B2GP-PLYP-D3(BJ)//ωB97X-D3(BJ) run on the gas-phase dissociative ionization e⁻ + Ru(acac)2(CO) → Ru(acac)(CO) + acac⁺ (rearranged) + 2 e⁻, acac: acetylacetonato (remark: not checked against measurements) finished: thermochemical reaction threshold ΔE(0 K) = 12.29 eV
B2GP-PLYP-D3(BJ)//ωB97X-D3(BJ) run on gas-phase electron-impact dissociative ionization InF(OH) + e⁻ → OH⁺ + InF + 2e⁻ (remark: not checked against measurements) finished: thermochemical reaction threshold ΔE(0 K) = 14.36 eV
PBE0-D3(BJ)//ωB97X-D3(BJ) run on the gas-phase ion-pair formation e⁻ + Al(allyl)2 → Al(allyl)⁺ (rearranged) + allyl⁻ + e⁻ (remark: not checked against measurements) finished: thermochemical reaction threshold ΔE(0 K) = 8.37 eV
ωB97M-V//ωB97X-D3(BJ) run on the gas-phase dissociative electron attachment e⁻ + CoF2(OH) → CoF2 + OH⁻ (remark: not checked against measurements) finished: thermochemical reaction threshold ΔE(0 K) = 0.30 eV
r2SCAN-D4//ωB97X-D3(BJ) run on e + AlO(OH) → O + Al(OH)+ + 2e (dissociative ionization, gas phase) (remark: not checked against measurements) finished: thermochemical reaction threshold ΔE(0 K) = 13.25 eV
CCSD(T)//ωB97X-D3(BJ) run on gas-phase dissociative ionization e⁻ + BMeF2 → BMeF⁺ + F + 2 e⁻ (remark: not checked against measurements) finished: thermochemical reaction threshold ΔE(0 K) = 14.32 eV
B2GP-PLYP-D3(BJ)//ωB97X-D3(BJ) run on gas-phase dissociative electron attachment e⁻ + Hf(SiH3)(OMe)3 → Hf(OMe)3⁻ + SiH3 (remark: not checked against measurements) finished: thermochemical reaction threshold ΔE(0 K) = 2.58 eV
r2SCAN-D4//ωB97X-D3(BJ) run on gas-phase dissociative electron attachment e⁻ + Mo(EtCp)(NO) → Mo(EtCp) + NO⁻ (remark: not checked against measurements; a ground state's spin is unsure) finished: thermochemical reaction threshold ΔE(0 K) = 3.56 eV